{"formula": "AgTaO3", "sg": "P4/mbm", "xc": "HSE06 hybrid DFT", "theoretical lowest direct bandgap [eV]": 3.187}
{"formula": "ordered In0.25Ga0.75", "sg": "#99", "xc": "vdW-DF-cx", "density of states within about 0.4 eV of the Fermi energy [states/eV per atom]": 0.378}
{"formula": "GaAl2N3", "sg": "#12", "case": "neutral vacant nitrogen site (site 1 of 4), 48-atom simulation cell, with respect to the elemental phases", "xc": "DFT (PBEsol)", "remark": "doubtful", "formation energy E_f [eV]": 4.70}
{"formula": "Cu8P", "sg": "I4/mmm", "xc": "DFT (PBEsol)", "density of states within about 0.2 eV of the Fermi energy [states/eV per atom]": 0.323, "shear modulus (VRH average) [GPa]": 48.76, "VRH Young's modulus [GPa]": 133.2, "elastic constant C11 [GPa]": 252.0, "elastic constant C12 [GPa]": 101.2, "elastic constant C13 [GPa]": 144.7}
{"formula": "BaRuO3", "sg": "#186", "case": "substitutional fluorine impurity at the oxygen site, 5.56% F doping", "xc": "HSE06 hybrid DFT", "remark": "doubtful: the cell isn't fully relaxed", "density of states within about 0.4 eV of the Fermi energy [states/eV per atom]": 0.188}
{"formula": "HfZrN", "sg": "#156", "case": "(11-20) face, 14.5 Å slab", "xc": "DFT (PBEsol)", "surface energy γ [J m⁻²]": 2.25}
{"formula": "SrS", "case": "(001)-oriented slab, around 15 angstroms thick, outermost strontium swapped out for zinc", "xc": "DFT (PBEsol)", "IP [eV]": 6.53}
{"formula": "Sr2AsCl", "sg": "R-3m", "case": "(11-20) surface, 6.7 Å film", "xc": "PET-OMat-S (machine-learned potential)", "surface energy γ [J m⁻²]": 0.64}
{"formula": "Ti2VMo2", "sg": "R-3m", "case": "Ta substituting for Ti, 1 in 14", "xc": "DFT (PBEsol)", "density of states within about 0.4 eV of the Fermi energy [states/eV per atom]": 1.207}
{"formula": "CdHg2Se3", "sg": "Cc", "xc": "Stillinger-Weber (force field)", "mean atomic volume [Å³/atom]": 28.0}
{"formula": "Cs2LiIrBr6", "sg": "#164", "case": "substitutional selenium impurity at the bromine site, substituted fraction x = 1/18", "xc": "r2SCAN meta-GGA", "energy of substitution [eV]": 1.78}
{"formula": "Ti2W3", "sg": "#166", "xc": "PBEsol+DMFT", "theoretical band-gap energy [eV]": 0.00}